Simulation summary

TASK on r2SCAN geometries gives AlAs (F-43m) at a substitutional Ge doping level of 6.8×10²⁰ cm⁻³ (Al-site dopant fraction x = 3.12%) (without spin-orbit coupling, periodic arrangement of neutral dopant atoms, undoped bulk r2SCAN cell dimensions) (remark: not checked against measurements) a calculated mean energy of the minority-spin Ge s level in the gap (above the valence band edge) of 2.40 eV, a calculated bottom of the minority-spin Ge s level in the gap (above the valence band edge) of 2.18 eV, a calculated top of the minority-spin Ge s level in the gap (above the valence band edge) of 2.47 eV, a filling of the minority-spin Ge s level in the gap of 2 % and a share on Ge of the minority-spin Ge s level in the gap of 32 %.